r2SCAN predicts that La₂Pd₄Zn₃Sn (space group P4̄m2) has a ρλ along the worst axis of 34.1 ×10⁻¹⁶ Ω m².